At the RPBE//rev-vdW-DF2 level, Cu(acac)2 adsorbed on Al-terminated θ-CuAl2(001) precovered with 10.9 O per nm² (1.83 nm² cell, acac: acetylacetonate) (remark: the same calculation in rev-vdW-DF2 missed its lab check on clean surfaces; the surface itself rearranges; the layer rearranges into a lower form than its reference; an adsorbed state may be short-lived; it may split as it lands) shows a binding energy to the surface (negative if bound) of -1.74 eV.

At the optB88-vdW//rev-vdW-DF2 level, CH3OH adsorbed on Mo(110) in the presence of 1.7 preadsorbed ethylbenzene molecules per nm² (1.75 nm² cell, PhEt: ethylbenzene) (remark: the same calculation in rev-vdW-DF2 missed its lab check on clean surfaces; the search may have missed a lower arrangement of the layer) shows a binding energy to the surface (negative if bound) of -0.67 eV.

At the optB88-vdW//rev-vdW-DF2 level, Hdmpd adsorbed on Ru(10-11) (Hdmpd: 2,4-dimethyl-1,3-pentadiene) (remark: the same calculation in rev-vdW-DF2 missed its lab check) shows a binding energy to the surface (negative if bound) of -2.66 eV and an E_f (vs. CH4(g), H2(g)) of 3.69 eV.

At the ωB97M-V//r2SCAN+rVV10 level, NbCl5 on hydroxylated α-Al2O3(0001) with 15.3 bridging OH per nm² (coverage 0.73 per nm², intact) (remark: not checked against measurements; a bond of the surface opens) shows a ΔE_ads (negative means binding) of -1.26 eV.

According to RPBE-D3//r2SCAN+rVV10, NO adsorbate on a bare m-ZrO2(-111) slab (coverage 0.75 per nm², intact) (remark: not checked against measurements) has a ΔE_ads (negative means binding) of -0.35 eV.

At the r2SCAN+rVV10 level, NO on dehydrated amorphous SiO2 with strained, exposed Si and 1.4 free OH/nm² (coverage 0.69 per nm², intact) (remark: this method missed its lab check; one small patch, and a learned potential made the glass; the surface is metastable, as it has a lower form) shows a ΔE_ads (negative means binding) of -0.26 eV.

According to rev-vdW-DF2//r2SCAN+rVV10, TiI4 on Si(100)-(2×1) with each dimer atom capped by a single H (coverage 0.85 per nm², intact) (remark: not checked against measurements) has a ΔE_ads (negative means binding) of -0.46 eV.

At the rev-vdW-DF2//r2SCAN+rVV10 level, MoO2Cl2 adsorbed on the clean, buckled-dimer Ge(100)-p(2×2) surface (coverage 0.78 per nm², intact) (remark: the same calculation in r2SCAN+rVV10 missed its lab check) shows a ΔE_ads (negative means binding) of -1.22 eV.